Magnesium on the silicon site next to an oxygen interstitial (Mg<sub>Si</sub>–O<sub>i</sub>) in 4H-silicon carbide (most favourable atomic arrangement for each defect charge) was studied in DD-r2SCAN (remark: not checked against measurements), where its algebraically smallest eigenvalue of P<sub>ij</sub>, the elastic dipole tensor, in the -1 charge state with E<sub>F</sub> at the valence-band edge (positive if the crystal expands) equals 16.4 eV, its intermediate principal value of the force dipole tensor (elastic dipole, positive for dilation of the crystal) in the -1 charge state, E<sub>F</sub> at the valence band top equals 18.1 eV and its maximum principal elastic dipole, charge -1, E<sub>F</sub> − E<sub>VBM</sub> = 0 (positive for expansion) equals 38.8 eV.
Within r2SCAN meta-GGA, a Cu-for-B substitution in cubic boron arsenide [F-43m, #216] (global-minimum configuration found for each charge state) (remark: the spin is unsure; not checked against measurements) is found to have a lowest principal elastic dipole moment at charge 0 (positive sign: defect expands the lattice) of 6.7 eV, an intermediate eigenvalue of the elastic dipole tensor in charge state 0 (positive for lattice expansion) of 7.2 eV and a maximum eigenvalue of the elastic dipole tensor P<sub>ij</sub> for q = 0 (positive = expansive) of 15.7 eV.
Within r2SCAN meta-GGA, an iron interstitial (Fe<sub>i</sub>) in sapphire (aluminum oxide) (most favourable atomic arrangement for each defect charge) (remark: the supercell may bias an open shell's anisotropy; not checked against measurements) is found to have an algebraically smallest eigenvalue of P<sub>ij</sub>, the elastic dipole tensor, in the +1 charge state with E<sub>F</sub> at the valence-band edge (positive if the crystal expands) of 13.9 eV, an intermediate principal value of the force dipole tensor (elastic dipole, positive for dilation of the crystal) in the +1 charge state, E<sub>F</sub> at the valence band top of 13.9 eV and a maximum principal elastic dipole, charge +1, E<sub>F</sub> − E<sub>VBM</sub> = 0 (positive for expansion) of 28.4 eV.
Lanthanum on the calcium site next to sodium on the calcium site (La<sub>Ca</sub>–Na<sub>Ca</sub>) in fluorite calcium fluoride (most favourable atomic arrangement for each defect charge) was studied in r2SCAN meta-GGA (remark: the supercell may bias an open shell's anisotropy; not checked against measurements), where its algebraically smallest eigenvalue of P<sub>ij</sub>, the elastic dipole tensor, in the -1 charge state with E<sub>F</sub> at the valence-band edge (positive if the crystal expands) equals 7.4 eV, its intermediate principal value of the force dipole tensor (elastic dipole, positive for dilation of the crystal) in the -1 charge state, E<sub>F</sub> at the valence band top equals 9.0 eV and its maximum principal elastic dipole, charge -1, E<sub>F</sub> − E<sub>VBM</sub> = 0 (positive for expansion) equals 9.9 eV.
Within r2SCAN meta-GGA, calcium on the lanthanum site next to calcium on the lanthanum site (Ca<sub>La</sub>–Ca<sub>La</sub>) in rhombohedral LAO [R-3c, rhombohedral] (most favourable atomic arrangement for each defect charge) (remark: rough, as the host's stress is far from linear; not checked against measurements) is found to have a lowest principal elastic dipole moment at charge 0 (positive sign: defect expands the lattice) of -8.3 eV, an intermediate eigenvalue of the elastic dipole tensor in charge state 0 (positive for lattice expansion) of 1.7 eV and a maximum eigenvalue of the elastic dipole tensor P<sub>ij</sub> for q = 0 (positive = expansive) of 3.0 eV.
Within DD-r2SCAN, calcium on the aluminum site next to zinc on the aluminum site (Ca<sub>Al</sub>–Zn<sub>Al</sub>) in wurtzite aluminum nitride (most favourable atomic arrangement for each defect charge) (remark: the spin is unsure; not checked against measurements) is found to have an algebraically smallest eigenvalue of P<sub>ij</sub>, the elastic dipole tensor, in the +1 charge state with E<sub>F</sub> at the valence-band edge (positive if the crystal expands) of 19.7 eV, an intermediate principal value of the force dipole tensor (elastic dipole, positive for dilation of the crystal) in the +1 charge state, E<sub>F</sub> at the valence band top of 21.2 eV and a maximum principal elastic dipole, charge +1, E<sub>F</sub> − E<sub>VBM</sub> = 0 (positive for expansion) of 24.3 eV.
Within HSE06 hybrid DFT, sulfur on the oxygen site next to interstitial oxygen (S<sub>O</sub>–O<sub>i</sub>) in α-quartz silica [P3<sub>2</sub>21, trigonal] (most favourable atomic arrangement for each defect charge) (remark: not checked against measurements) is found to have a lowest principal elastic dipole moment at charge 0 (positive sign: defect expands the lattice) of 1.6 eV, an intermediate eigenvalue of the elastic dipole tensor in charge state 0 (positive for lattice expansion) of 4.1 eV and a maximum eigenvalue of the elastic dipole tensor P<sub>ij</sub> for q = 0 (positive = expansive) of 19.2 eV.
Within DD-r2SCAN, Pd on Zn's site in wurtzite ZnO [P63mc] (in its lowest form at each charge) (remark: not checked against measurements) is found to have an algebraically smallest eigenvalue of P<sub>ij</sub>, the elastic dipole tensor, in the -1 charge state with E<sub>F</sub> at the valence-band edge (positive if the crystal expands) of 4.2 eV, an intermediate principal value of the force dipole tensor (elastic dipole, positive for dilation of the crystal) in the -1 charge state, E<sub>F</sub> at the valence band top of 5.0 eV and a maximum principal elastic dipole, charge -1, E<sub>F</sub> − E<sub>VBM</sub> = 0 (positive for expansion) of 8.4 eV.
Te on Si's site next to interstitial Cl in diamond cubic Si [Fd-3m] (in its lowest form at each charge) was studied in HSE06 hybrid DFT, where its algebraically smallest eigenvalue of P<sub>ij</sub>, the elastic dipole tensor, in the +1 charge state with E<sub>F</sub> at the valence-band edge (positive if the crystal expands) equals 10.4 eV, its intermediate principal value of the force dipole tensor (elastic dipole, positive for dilation of the crystal) in the +1 charge state, E<sub>F</sub> at the valence band top equals 13.0 eV and its maximum principal elastic dipole, charge +1, E<sub>F</sub> − E<sub>VBM</sub> = 0 (positive for expansion) equals 33.5 eV.
Within HSE06 hybrid DFT, arsenic on the nitrogen site next to manganese on the gallium site (As<sub>N</sub>–Mn<sub>Ga</sub>) in hexagonal gallium nitride (most favourable atomic arrangement for each defect charge) (remark: not checked against measurements) is found to have an algebraically smallest eigenvalue of P<sub>ij</sub>, the elastic dipole tensor, in the +1 charge state with E<sub>F</sub> at the valence-band edge (positive if the crystal expands) of 12.7 eV, an intermediate principal value of the force dipole tensor (elastic dipole, positive for dilation of the crystal) in the +1 charge state, E<sub>F</sub> at the valence band top of 18.8 eV and a maximum principal elastic dipole, charge +1, E<sub>F</sub> − E<sub>VBM</sub> = 0 (positive for expansion) of 26.0 eV.
Within HSE06 hybrid DFT, nitrogen on the oxygen site next to zirconium on the scandium site (N<sub>O</sub>–Zr<sub>Sc</sub>) in cubic scandia [Ia-3, cubic] (most favourable atomic arrangement for each defect charge) (remark: not checked against measurements) is found to have an algebraically smallest eigenvalue of P<sub>ij</sub>, the elastic dipole tensor, in the -2 charge state with E<sub>F</sub> at the valence-band edge (positive if the crystal expands) of 7.9 eV, an intermediate principal value of the force dipole tensor (elastic dipole, positive for dilation of the crystal) in the -2 charge state, E<sub>F</sub> at the valence band top of 11.3 eV and a maximum principal elastic dipole, charge -2, E<sub>F</sub> − E<sub>VBM</sub> = 0 (positive for expansion) of 14.4 eV.
Within HSE06 hybrid DFT, a palladium interstitial (Pd<sub>i</sub>) in anatase titanium dioxide (minimum-energy geometry along the jump path) (remark: not checked against measurements) is found to have an algebraically smallest eigenvalue of P<sub>ij</sub>, the elastic dipole tensor, in the +2 charge state with E<sub>F</sub> at the valence-band edge (positive if the crystal expands) of 10.4 eV, an intermediate principal value of the force dipole tensor (elastic dipole, positive for dilation of the crystal) in the +2 charge state, E<sub>F</sub> at the valence band top of 14.7 eV and a maximum principal elastic dipole, charge +2, E<sub>F</sub> − E<sub>VBM</sub> = 0 (positive for expansion) of 14.7 eV.